Simulation summary

Formula & Symmetry & Case & Method & Remark & Result \\
\hline
Pt$_{7}$Ni$_{2}$ & P-31m, #162 & pressure: 7.5 GPa & r²SCAN & without LO-TO splitting & top optical phonon 217 cm⁻¹ \\
CuTlSSe & I2$_{1}$2$_{1}$2$_{1}$, #24 & - & PET-MAD-S 1.6 (machine-learned potential) & - & shear modulus (Hill average) 21.12 GPa; Young's modulus (Hill average) 56.88 GPa; Poisson's ratio (Hill average) 0.346; longitudinal speed of sound in a polycrystal 3.690 km/s; transverse speed of sound in a polycrystal 1.788 km/s; elastic Debye temperature 208.0 K \\
Mg3HgS4 & Cmmm & - & r²SCAN & - & lowest optical phonon at the zone centre (negative if imaginary) 63.61 cm⁻¹ \\
TiAlMoNi & Cmm2, #35 & - & HSE & - & density of states within about 0.4 eV of the Fermi level 0.584 states/eV per atom; highest zone-centre vibration of the computed cell 347.2 cm⁻¹ \\
MnCr$_{2}$SnO$_{6}$ & R3, #146 & - & GGA-PBEsol & - & net moment 0.1 μB per atom \\
GeBi$_{4}$Te$_{7}$ & P-3m1, #164 & -0.8% strain applied along the [11-20] axis & GFN1-xTB (tight binding) & without LO-TO splitting & top optical phonon 195 cm⁻¹ \\
MoNi & P4/nmm, #129 & - & r²SCAN+rVV10 & - & density of states within about 0.2 eV of the Fermi level 1.143 states/eV per atom; mean Fermi velocity 2.203 10⁵ m/s \\
CS2 & R-3c & - & DFT-LDA & - & volume 22 Å³ per atom \\
Ca6ZrO8 & Fm-3m & - & r²SCAN & - & density 3.514 g/cm³; mean distance to the nearest neighbour 2.258 Å; lattice constant a 9.542 Å; mean distance from the Zr site to its 6 nearest neighbours 2.113 Å \\
Ti$_{4}$N & Pm-3m, #221 & fixed Zr$_{4}$N cell & LAK & - & density of states within about 0.2 eV of the Fermi level 0.986 states/eV per atom; spin polarisation near the Fermi level -29.41 %; largest spin moment on one atom 1.117 μB \\
Mg2Zn4TeSSe4 & C2/m & on the lattice of Mg2Cd4TeSSe4 & r²SCAN & - & lowest optical phonon at the zone centre (negative if imaginary) -120.4 cm⁻¹ \\
Ti$_{3}$InZn$_{2}$ & P4/mmm, #123 & - & HISS & - & density of states within about 0.2 eV of the Fermi level 0.668 states/eV per atom \\
Be$_{2}$SnGeP$_{4}$ & I-4, #82 & - & r²SCAN & - & hole mass (harmonic mean over directions) 0.252 m_e \\
WMoPt$_{4}$ & P4/mmm, #123 & - & SevenNet-l3i5 (machine-learned potential) & - & shear modulus (Hill average) 54.05 GPa; Young's modulus (Hill average) 151.6 GPa; elastic constant C11 343.5 GPa; elastic constant C12 184.1 GPa; elastic constant C13 240.6 GPa; elastic constant C33 315.9 GPa \\
HfMo$_{3}$Zr$_{2}$C$_{2}$N$_{4}$ & Amm2, #38 & - & DFT-LDA & doubtful: it includes the strain energy of another functional's geometry & energy of mixing from Hf2ZrCN2 and Mo2ZrCN2 in the I4/mmm structure -6.153 meV/atom \\
AgCuSc$_{2}$Se$_{4}$ & I-42m, #121 & +0.75% strain applied along the [001] axis & r²SCAN & - & static permittivity 10 \\
SrGa$_{4}$O$_{7}$ & C2/c, #15 & -0.8% strain applied along the [001] axis & r²SCAN+D4 & - & energy relative to the unstrained cell 0.413 meV/atom; uniaxial stress, positive in tension -1.165 GPa \\
RbMgAsCl$_{6}$ & P312, #149 & - & r²SCAN & - & static permittivity 11 \\
BaSrNi$_{2}$O$_{6}$ & Fm-3m, #225 & - & r²SCAN & - & energy of formation -1.7 eV per atom \\
Hg2Zn3Se4Te & R3m & at 4 GPa & Stillinger-Weber (force field) & - & volume 25 Å³ per atom \\
CaC2-type barium peroxide & - & +0.75% strain applied along the [001] axis & HSE & - & computed smallest direct gap 3.776 eV \\
Pd2CuZn & C2/m & - & GGA-PBEsol & without LO-TO splitting & top optical phonon 250 cm⁻¹ \\
LiBaAlSb$_{2}$ & I-4m2, #119 & - & ωB97X & - & computed band gap 4.6 eV \\
LaYAgZn & P4mm, #99 & - & HSE & - & computed band gap 0.0 eV \\